{"compound": "orthorhombic SrScCuTe3", "space_group": "Cmcm", "system": "(110) surface, film 8.0 angstroms in thickness", "method": "GGA-PBEsol", "ionisation energy [eV]": 4.48}
{"compound": "Ag2PdO2", "space_group": "C2/m", "system": "(110) surface, 11.3 Å film", "method": "r²SCAN+rVV10", "ionisation energy [eV]": 5.55}